First-principles data

crystal & symmetry & system & method & remark & result \\
\hline
rhombohedral LaAlO3 & - & oxygen vacancy (V_O), in its lowest form at each charge & HSE06 hybrid DFT & rough, as the host's stress is far from linear; not checked against measurements & linear pressure coefficient of ε(+1/0) − E_VBM -4 meV/GPa; pressure coefficient of the depth of the (+1/0) charge transition level below the conduction band edge -6 meV/GPa \\
alpha-quartz SiO2 & P3221 & Al on Si's site next to a vacancy of O, in its lowest form at each charge & HSE06 hybrid DFT & energies and stresses disagree on it; its two charges lie on unlike sites or axes; not checked against measurements & linear pressure coefficient of ε(+1/-1) − E_VBM -4 meV/GPa; pressure coefficient of the depth of the (+1/-1) charge transition level below the conduction band edge 109 meV/GPa \\